{"compound": "Y6C2N(010) surface", "space_group": "C2/m", "system": "d_slab = 5.3 Å", "method": "HSE06 hybrid DFT", "WF [eV]": 2.97}